Calculated properties

r2SCAN gives the (10-10) surface of ScAs in P6_3/mmc, no. 194 a surface energy of 1.12 J m-2.
r2SCAN predicts that the (311) surface of GaW31 in Fm-3m, no. 225 has a surface energy of 3.90 J m-2.
r2SCAN+rVV10 predicts that the (010) surface of Hf2CuNaSe5 in Cmcm, no. 63 has a surface energy of 0.29 J m-2.
r2SCAN gives the (110) surface of ordered Ba0.25Ca5.75TiO8 in Cmmm, no. 65 a surface energy of 0.64 J m-2.
r2SCAN+rVV10 gives the (211) surface of LuB12 in Fm-3m, no. 225 a surface energy of 3.29 J m-2.
r2SCAN predicts that the (310) surface of Al12Pb in I4/mmm has a surface energy of 0.84 J m-2.
r2SCAN gives the (113) surface of FeMnB2 in Amm2, no. 38 a surface energy of 2.73 J m-2.
r2SCAN gives the (11-2) surface of ordered Hf0.5Zr2.5C2 in C2/m, no. 12 a surface energy of 1.73 J m-2.
r2SCAN+rVV10 gives the (10-1) surface of BiSbO4 in P21/c a surface energy of 0.83 J m-2.
PBEsol predicts that the (110) surface of L21 AlHfNi2 (no spin) has a surface energy of 1.96 J m-2.
r2SCAN+rVV10 gives the (01-11) surface of HfTiInN in P-3m1 a surface energy of 1.87 J m-2.
r2SCAN gives the (10-13) surface of Sr2ZnSn3 in P63/mmc a surface energy of 0.69 J m-2.
r2SCAN+rVV10 predicts that the (110) surface of Bi12Ni4La in Im-3, no. 204 (no spin) has a surface energy of 0.61 J m-2.
r2SCAN predicts that the (21-30) surface of TiS in P6_3/mmc, no. 194 has a surface energy of 1.25 J m-2.
r2SCAN predicts that the (010) surface of Ta2Mg3O8 in C2/c, no. 15 has a surface energy of 0.80 J m-2.
r2SCAN gives the (311) surface of InIrLu2 in Fm-3m, no. 225 (remark: perhaps lowered by a distortion) a surface energy of 1.09 J m-2.